DFT results

zinc-blende InP [F-43m], N migration by the vacancy mechanism, path: the lowest for long-range travel, on P's site, paired with a vacancy of P, charge -1; HSE06 (remark: a rival form or path lies close; the same calculation in r2SCAN missed its lab check); pressure derivative of the migration barrier, dE_m/dP: 8.9 Å3; rate of change of the diffusion barrier with equibiaxial tensile strain in the (001) plane, lowest value over orientations: -186 meV/%; dE_m/dε for in-plane biaxial strain, (001) plane (ε > 0 in tension, max. over orientations): 55 meV/%; lower limit over orientations of the slope of hopping barrier versus tensile strain, uniaxial loading along [110]: -125 meV/%; highest change in migration barrier per unit tensile strain over all orientations, uniaxial stress along [110]: 85 meV/%
ZrSiO4 [I41/amd], C migration by the interstitial mechanism, path: the lowest for long-range travel along one line, charge -2; PBEsol (remark: a rival form or path lies close; not checked against measurements); pressure derivative of the migration barrier, dE_m/dP: -8.7 Å3; dE_m/dε for in-plane biaxial strain, (001) plane (ε > 0 in tension): 260 meV/%; lower limit over orientations of the slope of hopping barrier versus tensile strain, uniaxial loading along [100]: 61 meV/%; highest change in migration barrier per unit tensile strain over all orientations, uniaxial stress along [100]: 185 meV/%
magnesium oxide (MgO), sulfur hopping between interstitial positions, path: the lowest for long-range travel, charge 0; r²SCAN (remark: a rival form or path lies close; not checked against measurements); pressure derivative of the migration barrier, dE_m/dP: -0.1 Å3; rate of change of the diffusion barrier with equibiaxial tensile strain in the (001) plane, lowest value over orientations: -160 meV/%; dE_m/dε for in-plane biaxial strain, (001) plane (ε > 0 in tension, max. over orientations): 82 meV/%; lower limit over orientations of the slope of hopping barrier versus tensile strain, uniaxial loading along [110]: -160 meV/%; highest change in migration barrier per unit tensile strain over all orientations, uniaxial stress along [110]: 39 meV/%
bcc tantalum, helium hopping between interstitial positions, path: the lowest for long-range travel; r²SCAN (remark: the same calculation in PBEsol missed its lab check); pressure derivative of the migration barrier, dE_m/dP: 0.4 Å3; rate of change of the diffusion barrier with equibiaxial tensile strain in the (110) plane, lowest value over orientations: -13 meV/%; dE_m/dε for in-plane biaxial strain, (110) plane (ε > 0 in tension, max. over orientations): 10 meV/%; strain coefficient of the migration energy under uniaxial tension along [100]: -1 meV/%
gallium arsenide (GaAs), chlorine hopping between interstitial positions, path: the lowest for long-range travel, charge -1; PBEsol (remark: the same calculation in r2SCAN missed its lab check); pressure derivative of the migration barrier, dE_m/dP: 3.0 Å3; rate of change of the diffusion barrier with equibiaxial tensile strain in the (001) plane, lowest value over orientations: -20 meV/%; dE_m/dε for in-plane biaxial strain, (001) plane (ε > 0 in tension, max. over orientations): -4 meV/%; lower limit over orientations of the slope of hopping barrier versus tensile strain, uniaxial loading along [110]: -55 meV/%; highest change in migration barrier per unit tensile strain over all orientations, uniaxial stress along [110]: 36 meV/%
A-lanthanum oxide, gold hopping between interstitial positions, path: the lowest for long-range travel within one plane, charge +1; PBEsol (remark: a rival form or path lies close; not checked against measurements); pressure derivative of the migration barrier, dE_m/dP: -5.4 Å3; dE_m/dε for in-plane biaxial strain, (001) plane (ε > 0 in tension): 13 meV/%; lower limit over orientations of the slope of hopping barrier versus tensile strain, uniaxial loading along [100]: -14 meV/%; highest change in migration barrier per unit tensile strain over all orientations, uniaxial stress along [100]: 37 meV/%
3C-silicon carbide [F-43m, no. 216], V_{Si}-mediated P_{Si} diffusion, path: the lowest for long-range travel, charge 0; r²SCAN (remark: a rival form or path lies close; not checked against measurements); pressure derivative of the migration barrier, dE_m/dP: 9.3 Å3; rate of change of the diffusion barrier with equibiaxial tensile strain in the (001) plane, lowest value over orientations: -267 meV/%; dE_m/dε for in-plane biaxial strain, (001) plane (ε > 0 in tension, max. over orientations): 1 meV/%; lower limit over orientations of the slope of hopping barrier versus tensile strain, uniaxial loading along [110]: -142 meV/%; highest change in migration barrier per unit tensile strain over all orientations, uniaxial stress along [110]: 60 meV/%
α-quartz germanium dioxide [P3_121, no. 152], iron hopping between interstitial positions, path: the lowest for long-range travel along one line, charge +2; r²SCAN (remark: a rival form or path lies close; not checked against measurements); pressure derivative of the migration barrier, dE_m/dP: 5.9 Å3